r2SCAN+rVV10 gives tetragonal BaYPdNiO$_5$ (P4mm, #99) a density of states within about 0.2 eV of the Fermi level of 0.284 states/eV per atom.
r2SCAN+D3(BJ) predicts that trigonal Ag$_3$LaAs$_2$ (P$\bar{3}$m1, #164) has a volume of 21 Å³/atom.
r2SCAN+rVV10 predicts that Sn4S3Se (Amm2) has a lattice constant a of 8.226 Å, a lattice constant b of 4.115 Å, a lattice constant c of 11.63 Å, a density of 5.481 g/cm³, a mean distance to the nearest neighbour of 2.607 Å and a shortest distance from Se to its first shell of neighbours of 2.701 Å.
DFT (r2SCAN) predicts that NaHSe (Cc) (remark: doubtful: it relaxed to a cell whose proportions differ from the given one's by over 8%) has a mean electron mass of 0.38 m_e.
hybrid DFT (HSE06) gives trigonal Al$_4$NP$_2$As (P3m1, #156) a theoretical band gap of 0.6 eV.
PET-OMat-S (machine-learned potential) gives tetragonal Zr$_2$PdNiCu$_2$In$_2$ (P$\bar{4}$m2, #115) a shear modulus (Hill average) of 43.57 GPa, a Young's modulus (Hill average) of 117.2 GPa, an elastic constant C11 of 198.8 GPa, an elastic constant C12 of 66.42 GPa, an elastic constant C13 of 111.9 GPa and an elastic constant C33 of 156.5 GPa.
mBEEF predicts that cubic LaCu$_3$O$_4$ (Pm$\bar{3}$n, #223) (at a pressure of 8 GPa) has a density of states within about 0.4 eV of the Fermi level of 0.393 states/eV per atom.
MACE-MPA-0 (machine-learned potential) predicts that orthorhombic Zr$_2$MnIr$_2$NiAl$_2$ (Fmm2, #42) has a bulk modulus of 157 GPa.
HISS gives orthorhombic Co$_2$Ni$_2$Cu$_3$ (Imm2, #44) (at a pressure of 4 GPa) a density of states within about 0.2 eV of the Fermi level of 0.285 states/eV per atom, a spin polarisation near the Fermi level of -27.19 % and a largest spin moment on one atom of 2.265 μB.
DFT-PBEsol gives trigonal Al$_6$P$_3$AsSb$_2$ (P3m1, #156) an elastic constant C33 of 139.5 GPa, an elastic constant C44 of 31.90 GPa, a Poisson's ratio (Hill average) of 0.274, a Vickers hardness (empirical estimate) of 5.625 GPa, a longitudinal speed of sound in a polycrystal of 5.964 km/s and a transverse speed of sound in a polycrystal of 3.330 km/s.
DFT (r2SCAN) gives rhombohedral Ti$_2$Mg$_5$ (R$\bar{3}$m, #166) (at the lattice parameters of Ti$_2$Al$_5$) a mean distance to the nearest neighbour of 2.797 Å and a mean distance from the Mg site to its 12 nearest neighbours of 2.870 Å.
PBEsol+DMFT gives cubic LiNbOsSn (F$\bar{4}$3m, #216) a largest lasting moment of a d shell in the paramagnet of 0.000 μB and a largest instantaneous moment of a d shell of 1.692 μB.
hybrid DFT (HSE06) gives monoclinic MnPSe$_4$ (C2/m, #12) a theoretical band gap of 0.0 eV.
PBEsol+DMFT gives trigonal W$_2$VSnSe$_8$ (P3m1, #156) a largest lasting moment of a d shell in the paramagnet of 0.931 μB, a largest instantaneous moment of a d shell of 2.035 μB and a mass enhancement of the quasiparticles of 1.579.
DFT (r2SCAN) gives cubic NaPbCoH$_6$ (F$\bar{4}$3m, #216) an energy of formation of -0.1 eV/atom.
DFT-PBEsol gives orthorhombic CaLaIrPt (Amm2, #38) an energy of formation of -0.7 eV/atom.